Calculated properties

NaPd3Hg5 [No. 191]; r²SCAN; density ρ: 11.14 g/cc; decomposition energy ΔE_d (compound minus competing phases): 26 meV atom⁻¹; atomization energy per atom: 1.97 eV atom⁻¹; N(E_F): 0.32 per eV per atom
Li2MgPd2 [R-3m]; rev-vdW-DF2; density ρ: 5.56 g/cc; decomposition energy ΔE_d (compound minus competing phases): 41 meV atom⁻¹; N(E_F): 0.29 per eV per atom
Li4Al3NbO8 [No. 194]; r²SCAN; density ρ: 4.07 g/cc; decomposition energy ΔE_d (compound minus competing phases): 8 meV atom⁻¹; atomization energy per atom: 5.76 eV atom⁻¹
Ti2NbO6 [No. 12]; r2SCAN+U, with independent particles; k_film(248 nm): 1.53; film RI at 248 nm: 2.26